DFT results

| Crystal | Space group | System | Method | Remark | Result |
|---|---|---|---|---|---|
| clean Si(001)-2×1, with its top two layers of Ge | - | reaction SiH2Cl2(g) → SiH2Cl* + Cl* (dissociative adsorption; the two halves go to facing atoms of two dimer rows) at whichever two nearby dimer atoms give the lowest path (bare Ge and bare Ge), 2.36 nm² cell | rev-vdW-DF2//r²SCAN+rVV10 | not checked against measurements | adsorption energy of the reactant before it reacts (negative values mean binding) -0.41 eV; energy of the product relative to the separated reactants -0.90 eV |
| amorphous SiOₓ with x = 1.75 (modelled as Si40O70) | - | one H2O molecule, at one cell's lowest site, centred 2.71 Å from the nearest atom of the undisturbed glass, closest contact H to O 1.90 Å | r²SCAN on r²SCAN+rVV10 geometries | not checked against measurements; the glass is a bond-switching model | binding energy of the dissolved species in the host (free gas as zero, negative if bound) -0.44 eV |
| one Ta atom on free-standing monolayer h-BN with a four-atom hole (one N and its three neighbours) whose 6 rim atoms each carry one H | - | where it lands | r²SCAN+rVV10 | - | Bader charge on the Ta atom 0.54 e; Hirshfeld moment on Ta 2.49 μB; total magnetic moment 3 μB; r$_{min}$(Ta–N) 2.20 Å; r$_{min}$(Ta–B) 2.27 Å |
| AB-type thermal ALD of Ru on Ru(0001) (A = RuH$_2$(PF$_3$)$_4$, B = 1,3-cyclohexadiene) | - | doses: 10 Pa for 2 s then 100 Pa for 10 s, with 5 s purges, chd: 1,3-cyclohexadiene | a mean-field microkinetic model on optB88-vdW//rev-vdW-DF2 (worse than guessing on published processes) | this model missed its lab check; unlimited, CVD-like growth from an endless supply of gas, with solid C favoured | net growth per cycle of ruthenium at a deposition temperature of 100 °C 0.22 atoms/nm² |
| the gas-phase reaction LaH3 → LaH2 + H | - | - | CCSD(T)//PBE0-D3(BJ) | not checked against measurements | bond strength as the dissociation enthalpy at T = 298 K 289.4 kJ/mol |
| gaseous SiH3OCH3 | - | partial pressure 10 Pa in 100 Pa of N$_2$ | unimolecular rate theory on CCSD(T)//PBE0-D3(BJ) | the same calculation in ωB97M-V missed its lab check on main-group rates | log10 of the summed rate of all one-step unimolecular decomposition pathways in s⁻¹ at 100 °C -24.3; log10 of the summed rate of all one-step unimolecular decomposition pathways in s⁻¹ at 200 °C -16.3; log10 of the summed rate of all one-step unimolecular decomposition pathways in s⁻¹ at 300 °C -11.0; log10 of the summed rate of all one-step unimolecular decomposition pathways in s⁻¹ at 400 °C -7.4; T$_{dec}$ (total one-step unimolecular decomposition rate = 0.01 s⁻¹) 625 °C |
| amorphous-phase HfAl$_2$O$_5$ | - | reaction Al-O + H2O → Al-OH + H-O of one molecule with one Al-O bond, at a representative 1.75 Å Al–O bond, with the attacked Al coordinated by 4 O, and the leaving O by 1 Al and 2 Hf at 96° and 126° to that bond | rev-vdW-DF2 on r²SCAN+rVV10 geometries | barely checked against measurements; a learned potential made the glass; other bonds change too; probably about 0.2 eV too low, to judge by coupled cluster on molecules; the search is unsure in glasses with a metal; the attacked bond doesn't fully break | ΔE‡ relative to the molecule's lowest minimum beside the bond 0.85 eV |
| a 4-atom Rh cluster on monolayer MoTe2 | - | lowest form found, unreacted with the surface | DFT-PBEsol | the same calculation in r2SCAN+rVV10 missed its lab check; rests on an intact structure that is metastable against reacting with the surface; the flat form isn't level | ΔE for detaching one adatom to infinite separation on the surface 1.42 eV |
| SiCl adlayer on the Si-terminated C49-TiSi$_2$(021) surface (a < c < b) | - | surface cell area 1.36 nm² | rev-vdW-DF2 | not checked against measurements | Ē_f per adsorbate (θ = 0.7 nm⁻², zero of energy: SiH$_4$(g), HCl(g), H$_2$(g)) -1.55 eV; Ē_f per adsorbate (θ = 3.7 nm⁻², zero of energy: SiH$_4$(g), HCl(g), H$_2$(g)) -1.37 eV; Ē_f per adsorbate (θ = 7.4 nm⁻², zero of energy: SiH$_4$(g), HCl(g), H$_2$(g)) -1.31 eV; Ē_f per adsorbate (θ = 8.8 nm⁻², zero of energy: SiH$_4$(g), HCl(g), H$_2$(g)) -1.15 eV; Ē_f per adsorbate (θ = 11.1 nm⁻², zero of energy: SiH$_4$(g), HCl(g), H$_2$(g)) -0.97 eV |
| net deposition reaction TaI$_5$ (g) + 13⁄4 SiH$_3$CH$_3$ (g) -> TaSi$_2$ (s) + 5⁄4 SiI$_4$ (g) + 13⁄4 H$_2$ (g) + 13⁄4 CH$_4$ (g) | - | - | RPBE//rev-vdW-DF2 | this method missed its lab check, putting depositions too far uphill | electronic energy change of the reaction, ΔE -2.15 eV; free energy of reaction, ΔG$_r$, at 200 °C and a partial pressure of 1 bar for each gas -3.68 eV; free energy of reaction, ΔG$_r$, at 300 °C and a partial pressure of 1 bar for each gas -4.00 eV; free energy of reaction, ΔG$_r$, at 400 °C and a partial pressure of 1 bar for each gas -4.32 eV |
| reaction Ta((CH3)3CN)(CH3NCH2)(N(CH3)2)2* → Ta((CH3)3CN)(N(CH3)2)2* + CH3NCH2* on N-terminated ε-TaN(10-11) | - | - | harmonic transition-state theory on optB88-vdW//rev-vdW-DF2 | the same calculation in rev-vdW-DF2 missed its lab check on barriers | log10(k$_f$/s⁻¹) at 200 °C 10.2; log10(k$_f$/s⁻¹) at 300 °C 10.7; log10(k$_f$/s⁻¹) at 400 °C 11.0; log10 of the reverse reaction rate per site in s⁻¹ at unit coverages and 300 °C -8.2 |
| gas-phase reaction ZrMe(NMe2)3 → Zr(NMe2)3 + Me | - | - | PBE0-D3(BJ) | - | initial-state Zr-C bond length for the ligand that is lost 2.263 Å; summed Wiberg-Mayer bond order to the departing ligand 0.79; relaxed force constant (1/compliance constant) of the scissile bond 165 N/m; net Bader charge on the leaving group in the reactant -0.60 e; vertical electronic dissociation energy (unrelaxed fragments) 358 kJ/mol |
| InGaZnO$_4$ (amorphous, quench rate = 3 K/ps) | - | O atom (bonded to 1 In, 1 Ga and 1 Zn; 2.59 Å from the defect) at interstitial H (charge -1; as a hydroxyl; nearest metals Ga at 2.4 Å, In at 2.5 Å, Zn at 2.6 Å, In at 2.6 Å and Ga at 3.5 Å) | DFT-r2SCAN | such values missed their lab check; a learned potential made the glass; metals trap two of the electrons, and in HSE06 such forms are almost never as stable as charge +1; includes a lasting rearrangement of the glass | ¹⁷O quadrupole coupling constant (C_Q) 5.55 MHz; asymmetry parameter η of the electric field gradient tensor 0.17 |
| TiN(111), with a full layer of NH in the places of the next N | - | surface N atom (bonded to 3 Ti, and to Hf of the adsorbate; level with the adsorbate-free surface's top heavy atom) beside the adsorbed product of the step N-H* + HfCl4 → N-HfCl3* + HCl, coverage 1.08 per nm² | RPBE ΔSCF on r²SCAN+rVV10 geometries | its lab check passed, but had no case like this; an idealized termination; the product may have lower forms | binding energy E$_b$ of the nitrogen 1s level with respect to the Fermi energy after calibration to one experimental line 395.98 eV; N 1s chemical shift referenced to the substrate's own N 1s line -1.23 eV |
| monoclinic hafnium dioxide | P2$_1$/c, #14 | vanadium replacing hafnium, lowest-energy configuration for each charge state | DFT-HSE06 | the supercell may bias an open shell's anisotropy; not checked against measurements | min eig(P$_{ij}$), elastic dipole tensor, q = -1, E$_F$ − E$_{VBM}$ = 0 (positive for expansion) -6.9 eV; intermediate principal component of the defect elastic dipole in charge state -1, Fermi energy at the valence-band maximum, positive for a defect that expands the host -5.8 eV; largest elastic dipole eigenvalue at charge -1, Fermi energy at the valence-band maximum (positive if the lattice expands) -1.0 eV |
| Σ83 (735)[11-2] symmetric tilt grain boundary in fluorite CoSi2 | - | - | DFT-r2SCAN | may include another fault beside the boundary; a lower structure may exist; may depend on the cell's size | largest interstitial void radius, measured to the nearest nucleus 2.34 Å |
| amorphous indium gallium zinc oxide with an atomic ratio of In:Ga:Zn = 1:4:1 | - | H atom (neighbours In at 1.86 Å (which has 5 O), In at 1.99 Å (5 O); nearest O at 2.59 and 2.77 Å) at interstitial H (charge -1; as H on metal; nearest metals In at 1.9 Å, In at 2.0 Å, Zn at 2.8 Å, In at 2.9 Å and Ga at 3.2 Å) | LAK on r²SCAN geometries | such values missed their lab check, which had only other elements; a learned potential made the glass; usually not the lowest form at this charge | electric quadrupole coupling constant C_Q of the ²H nucleus 0.050 MHz; asymmetry parameter η of the electric field gradient tensor 0.43 |
| bulk GaN (P63mc) in which sulfur occupies 2.78% of the nitrogen positions (impurity density 1.2×10²¹ cm⁻³) | - | neutral dopants in a periodic supercell, undoped r2SCAN lattice parameters, without SOC | HSE06 on r²SCAN geometries | not checked against measurements | electron–dopant scattering potential (rms matrix element × cell volume) for states 0.61 Å⁻¹ apart and 1.21 eV from the band edge 46 eV Å³ |
| asymmetric 40.5° grain boundary (5 -14 3)/(-5 -13 6) (Σ23) in CsCl-type NiAl | - | - | r²SCAN + Landauer transport | this method missed its lab check on pure metals' clean boundaries | resistance-area product 0.794 fΩ m²; electron reflection coefficient R (mean), (5 -14 3) side incidence 44.1 %; electron reflection coefficient R (mean), (-5 -13 6) side incidence 45.4 %; Landauer conductance per unit area 0.5642 ×10¹⁵ S/m² |
| formation of GeCl$_3$ and SiH$_3$Cl from GeCl$_4$ and SiH$_3$ via gas-phase abstraction | - | - | transition-state theory with Eckart tunneling on r²SCAN-D4//ωB97X-D3(BJ) | - | log10(k$_∞$/cm³ molecule⁻¹ s⁻¹) at 100 °C -12.9; log10(k$_∞$/cm³ molecule⁻¹ s⁻¹) at 200 °C -12.8; log10(k$_∞$/cm³ molecule⁻¹ s⁻¹) at 300 °C -12.6; log10(k$_∞$/cm³ molecule⁻¹ s⁻¹) at 400 °C -12.5 |
| unsupported 6-cation-layer (001) slab cleaved from ferroelectric o-Hf$_{0.5}$Zr$_{0.5}$O$_2$ (Pca21) | - | P$_s$ along c, interleaved Hf and Zr atomic layers, H⁺(ads) on the negative surface and OH⁻(ads) on the positive, 1 each per 26 Å² cell | PBEsol on r²SCAN+rVV10 geometries | not checked against measurements; sensitive to the arrangement of H | difference in vacuum energy level, positively poled face minus negatively poled face 0.15 eV |
| rutile TiO2 with 2 Y for Ti and 1 O vacancy in 24 formula units | - | lowest arrangement found, stress-free, space group P1, the ideal rutile cell's axes a ≤ b, single domain at 0 K and fixed strain | r²SCAN+rVV10 with PBEsol's Born charges and ε∞ | this method missed its lab check; the rutile cell can't hold a distortion that may lower it; a very soft mode makes the permittivity uncertain along one axis; the cell is polar, so this may be a frozen ferroelectric's response; undoped rutile TiO2 comes out much too soft | directionally averaged static relative permittivity ε$_r$ 152; static k-value in the a direction 79.4; static relative permittivity along the b axis 90.2; static permittivity ε$_c$ 288 |
| gaseous Sc(iBu)3 | - | - | PBE0-D3(BJ) | - | dipole moment 1.40 D; HOMO energy level -5.83 eV; theoretical HOMO/LUMO gap, ΔE$_H$-L 5.23 eV; ZPE 940.9 kJ/mol; standard entropy S° at 298 K 597 J/(mol K); ω of the strongest IR band (harmonic) 2548 cm-1 |
| aqueous conversion of [TaCl2(OH)3(H2O)] (octahedral, singlet) to [TaOCl2(OH)(H2O)2] (octahedral, singlet) | - | reaction balanced with liquid water | r²SCAN-D4/SMD//B3LYP-D4 with no outer waters | not checked against measurements | standard-state Gibbs free energy change (25 °C) 9.5 kJ/mol |
| the reaction Ni(CH3N(CH2)CH2CH2N(CH3)CH3)* → Ni* + CH3N(CH2)CH2CH2N(CH3)CH3* on Ni/Si-terminated NiSi(111) | - | - | RPBE//rev-vdW-DF2 | this method puts whole depositions too far uphill | reaction energy relative to isolated adsorbed species, without coadsorbate interactions 0.69 eV |
| an adatom of Sb on free-standing monolayer 1T-HfS2 | - | - | rev-vdW-DF2 | a further charge may be stable | stable charge state at midgap Fermi level 1 e |
| Si(OSiH$_3$)(GeH$_3$)$_2$-GeH$_3$(aq) | - | starting structure, before any attack on the bond at the dash | B3LYP-D4/C-PCM | - | Si–Ge_LG distance (LG: leaving group) 2.398 Å |
| Si(110) surface covered with adsorbed hydrogen | - | reaction Si2H6(g) + H* → SiH3* + SiH4(g) (exchange with a surface group; the molecule's Si atom gives one of its own H atoms to the leaving group, and takes the surface's) at a surface Si atom, 1.25 nm² surface cell | ωB97M-V//r²SCAN+rVV10 with a CCSD(T) cluster correction | not checked against measurements | ΔE‡ (from the adsorbed state) 1.97 eV; relative energy of the transition state (zero = separated reactants) 1.69 eV; reverse barrier height with respect to the products in their adsorbed state 2.14 eV; overall reaction barrier, maximum energy rise from any state to a subsequent state, including product desorption 1.97 eV |
| loss of Cl⁻ from CrOCl$_4$ on gas-phase electron attachment to leave neutral CrOCl$_3$ | - | - | PBE0-D3(BJ)//ωB97X-D3(BJ) | not checked against measurements | thermochemical onset at 0 K -2.82 eV |
| zinc-blende gallium monoarsenide | - | $\mathrm{Mn_{i}}$ migration, path: the lowest for long-range travel, charge +2 | DFT-PBEsol | the same calculation in r2SCAN missed its lab check | lowest principal component of the activation elastic dipole tensor, transition state minus the orientation average of the ground state (positive if the crystal expands) 1.2 eV; middle principal value of the elastic dipole difference between the transition state and the orientational average of the ground state, positive for expansion 2.1 eV; max. principal value of the migration dipole tensor, transition state minus orientational average of the ground state (> 0 for expansion) 2.1 eV |
| gaseous CrI2⁺ | - | sextet, rearranged, cation of: chromium diiodide | PBE0-D3(BJ)//ωB97X-D3(BJ) | the quartet is spin-contaminated, so the true gap may differ much | relative electronic energy of the quartet state (sextet = 0) 0.18 eV |
| gaseous RhCl(NH2) | - | name: amidochlororhodium | ωB97M-V//ωB97X-D3(BJ) | a ground state's spin is unsure | Rh 4d contribution to the hole orbital after ionisation without geometry relaxation 74 %; Cl 3p contribution to the hole orbital after ionisation without geometry relaxation 25 %; RMS radius of the vertically ionized orbital 1.4 Å |